Simulation summary

HSE06+BSE predicts that Sr2HfPtO6 in Fm-3m has a median energy of optical excitations of 7.187 eV.